At the PET-OMat-S (machine-learned potential) level, Y3Ru2Zn intermetallic (P4/mmm) (remark: without LO-TO splitting) shows a top optical phonon of 194 cm⁻¹. According to r2SCAN, zinc cadmium arsenide (ZnCdAs8) (P-1) has a calculated band gap of 0.00 eV. At the r2SCAN+D3(BJ)-ATM level, a bromine dopant on a sulfur site (site 2 of 3) in gamma-lithium orthothiophosphate (1 in every 16 substituted) shows a net spin moment of the cell of 1 μB and a largest spin moment on one atom of 0.277 μB. At the r2SCAN level, In substituting for Fe in FeSi (Pm-3m) (1 in 16) shows a substitution energy of 6.67 eV. At the HSE06+D3(BJ) level, La2GeI2 (P-3m1) shows a mean electron mass of 0.33 electron masses. At the SCAN+rVV10 level, Ru substituting for W in WGe2 (I4/mmm) (1 in 9) (remark: doubtful: it includes the strain energy of another functional's geometry) shows a substitution energy of -0.06 eV. At the HSE06 level, a neutral chlorine vacancy in Ba3InSe4Cl (I4/mcm) (simulation box of 36 atoms) (remark: doubtful: the result may owe much to the strain of another method's geometry) shows a calculated widest gap near the Fermi level of 2.659 eV, a net spin moment of the cell of 1 μB and a largest spin moment on one atom of 0.026 μB. At the PBEsol level, Al substituting for Hg in CdHgZn2Te4 (Cm) (1 in 4) (remark: doubtful) shows a substitution energy of 0.29 eV.